DFT results

Q: What does rVV10 give for a sheet of ScSbSe$_3$ in P2$_1$/m, monoclinic (1L nanosheet)?
A: The cleavage energy E$_{cl}$ is 0.34 J/m2.

Task: estimate the rVV10 result for a sheet of Sc$_2$Sb$_2$Se$_3$Te$_3$ in Cm, monoclinic (number of layers: 2).
Answer: cleavage energy E$_{cl}$ 0.50 J/m2

Task: estimate the r²SCAN+D3(BJ) result for a sheet of titanium(II) chloride in R3m, rhombohedral (number of layers: 4).
Answer: cleavage energy E$_{cl}$ 0.34 J/m2

Q: What does r²SCAN+D3(BJ) give for a sheet of Ni3GeTe2 in P63/mmc (1 layer)?
A: The cleavage energy E$_{cl}$ is 0.57 J/m2.